Ta5Au in C2/m
functional: HSE
density of states within about 0.2 eV of the Fermi energy: 0.585 states/eV per atom

tetragonal VPt5 in P4/mmm
functional: r2SCAN+SOC
density of states within about 0.2 eV of the Fermi energy: 1.022 states/eV per atom

cubic VPt2Al in Fm-3m, in the unit cell of VNi2Al
functional: rSCAN
density of states within about 0.2 eV of the Fermi energy: 0.685 states/eV per atom
⟨vF⟩: 4.044 10⁵ m/s
electron spin polarization in an energy window around EF: 32.85 %
largest local spin magnetic moment μ_spin: 1.806 μ_B

tetragonal ZrAuAl2 in P4/mmm, in the unit cell of ZrAuGa2
functional: HSE
density of states within about 0.2 eV of the Fermi energy: 0.325 states/eV per atom
⟨vF⟩: 7.176 10⁵ m/s

monoclinic PdAu4Sn in C2/m, biaxially strained by +0.75% in the (010) plane
functional: LDA
density of states within about 0.2 eV of the Fermi energy: 0.343 states/eV per atom

cubic HfTa3C4 in Pm-3m
functional: r²SCAN
density of states within about 0.2 eV of the Fermi energy: 0.271 states/eV per atom

monoclinic Ru2Co in C2/c
functional: LDA
density of states within about 0.2 eV of the Fermi energy: 1.168 states/eV per atom
largest local spin magnetic moment μ_spin: 0.000 μ_B

orthorhombic NbIrAgPt in Pmmm, in the unit cell of NbIrRhPt
functional: vdW-DF3-opt2
density of states within about 0.2 eV of the Fermi energy: 1.079 states/eV per atom
⟨vF⟩: 2.907 10⁵ m/s

orthorhombic VIr in Pmma
functional: r²SCAN
density of states within about 0.2 eV of the Fermi energy: 1.299 states/eV per atom
⟨vF⟩: 2.960 10⁵ m/s

rhombohedral BaSrAuGe in R3m, in the unit cell of BaSrCuGe
functional: HISS
density of states within about 0.2 eV of the Fermi energy: 0.568 states/eV per atom
⟨vF⟩: 3.953 10⁵ m/s

hexagonal ScHf3Nb2 in P-62m
functional: PBEsol+SOC
density of states within about 0.2 eV of the Fermi energy: 1.249 states/eV per atom

orthorhombic Cu2HgSnSe2Te2 in Fmm2
functional: LDA
density of states within about 0.2 eV of the Fermi energy: 0.099 states/eV per atom